Crystal  System  Method  Remark  Result
unsupported (100) nanosheet comprising 8 cationic layers of t-Hf₀.₅Zr₀.₅O₂ (P42/nmc)  Miller indices referred to a 3.6 × 3.6 × 5.2 Å cell, alternating Hf and Zr planes, 1 O replaced by NH per 37 Å² cell on each surface  one-shot HSE06 on r2SCAN+rVV10 orbitals and geometries  not checked against measurements; the film left that phase as it relaxed, and what it became depends on the search; sensitive to the arrangement of H; the k-mesh can miss a band edge  IP (average of both sides) 5.92 eV; mean electron affinity of the two faces 1.15 eV; computed band gap E_g (counting any surface states) 4.77 eV
m-ZrO₂ (1̄11) slab in vacuum (P21/c, 4 cation layers)  pristine surface  HSE06 on r2SCAN+rVV10 geometries  this method missed its lab check; the k-mesh can miss a band edge  IE from the bulk valence band edge (two-face mean) 7.85 eV